DFT results

| Compound | Space group | System | Theory | Result |
|---|---|---|---|---|
| CaSc2Pt3 | P4/mmm | Y substituting for Ca, 1 in 4 | r2SCAN+SOC | DOS near EF (about ±0.4 eV) 0.498 states/eV per atom |
| In3B3P5As | P3m1 | Ge substituting for In (site 2 of 3), site fraction 1/9 | r2SCAN+SOC | DOS near EF (about ±0.4 eV) 0.175 states/eV per atom |
| NiAl7 | Fm-3m | - | rVV10 | DOS near EF (about ±0.4 eV) 0.442 states/eV per atom |
| CaBe2Ge2-type ThCo2P2 | - | Bi substituting for P (4-fold site), site fraction 1/12 | DFT (r2SCAN) | DOS near EF (about ±0.4 eV) 0.371 states/eV per atom; spin polarisation of the electronic states near the Fermi level 4.65 %; total magnetic moment per cell 4.218 μ_B; largest local spin magnetic moment μ_spin 1.003 μ_B |